Co4Fe5 (I4/mmm) was studied in r2SCAN, where its heat of formation equals -0.2 eV/atom.

Within r²SCAN+D3(BJ), Pd5Zn6 (C2/m) is found to have a heat of formation of -0.5 eV/atom.

CrTa2 (I4/mmm) was studied in MACE-MPA-0 (machine-learned potential), where its heat of formation equals 0.0 eV/atom.

Au5CuSn6 (P-31m) was studied in optPBE-vdW (remark: doubtful: it includes the strain energy of another functional's geometry), where its heat of formation equals -0.1 eV/atom.

AgInTiZn (P4mm) was studied in HSE06 (remark: doubtful: it includes the strain energy of another functional's geometry), where its heat of formation equals -0.1 eV/atom.

Within rVV10, BrRhTe (C2/m) is found to have a heat of formation of -0.5 eV/atom.

Within rMS-RPBEl, AsNaTe2Zr2 (R-3m) (remark: doubtful: it includes the strain energy of another functional's geometry) is found to have a heat of formation of -1.1 eV/atom.

Nb2S6Se4Sn3 (Cm) was studied in MACE-MPA-0+D3(BJ) (machine-learned potential), where its heat of formation equals -0.6 eV/atom.